Computed values

r2SCAN with spin–orbit coupling gives gadolinium orthoaluminate (space group Imma, No. 74) an orbital moments (spins along c, Gd) of 0.015 μB and an orbital moments (spins along a, Gd) of 0.014 μB.

r2SCAN with spin–orbit coupling predicts that Al2FeO8Te (space group Cmmm, No. 65) has an orbital moments (spins along c, Fe) of 0.014 μB and an orbital moments (spins along [0.01 1 0], Fe) of 0.006 μB.